| Formula | Symmetry | Method | Result |
|---|---|---|---|
| Nb4MoIr5 | P4/mmm | r2SCAN meta-GGA | per-atom electron population of the occupied Nb(4d) states 4.2; mean energy of the filled niobium 4d states measured from the Fermi level -2.68 eV; per-atom electron population of the occupied Mo(4d) states 5.1; mean energy of the filled molybdenum 4d states measured from the Fermi level -2.98 eV; per-atom electron population of the occupied Ir(5d) states 7.9; mean energy of the filled iridium 5d states measured from the Fermi level -3.26 eV |
| Fe2Ni3Ir5 | C2/m | r2SCAN meta-GGA | per-atom electron population of the occupied Fe(3d) states 6.5; mean energy of the filled iron 3d states measured from the Fermi level -3.61 eV; per-atom electron population of the occupied Ni(3d) states 8.8; mean energy of the filled nickel 3d states measured from the Fermi level -2.09 eV; per-atom electron population of the occupied Ir(5d) states 8.0; mean energy of the filled iridium 5d states measured from the Fermi level -3.79 eV |
| Ta3Cr | Immm | r2SCAN meta-GGA | per-atom electron population of the occupied Ta(5d) states 4.0; mean energy of the filled tantalum 5d states measured from the Fermi level -2.02 eV; per-atom electron population of the occupied Cr(3d) states 5.2; mean energy of the filled chromium 3d states measured from the Fermi level -1.34 eV |
| PdPt7Bi2P2 | I4/mmm | r2SCAN meta-GGA | per-atom electron population of the occupied Pd(4d) states 9.3; mean energy of the filled palladium 4d states measured from the Fermi level -2.63 eV; per-atom electron population of the occupied Pt(5d) states 8.9; mean energy of the filled platinum 5d states measured from the Fermi level -3.53 eV; per-atom electron population of the occupied Bi(6s) states 1.9; mean energy of the filled bismuth 6s states measured from the Fermi level -11.02 eV |